## cubic W (No. 229), $\mathrm{Br_{i}}$, under 1 bar each of HBr and H2, if no compound forms
r2SCAN+rVV10 on rescaled r2SCAN geometries results
remark: not checked against measurements; the small cell strains the interstitial, raising its energy
log10 of the solubility in Br atoms per host atom (100 °C): -166.2
log10 of the solubility in Br atoms per host atom (400 °C): -94.2
log10 of the solubility in Br atoms per host atom (800 °C): -60.8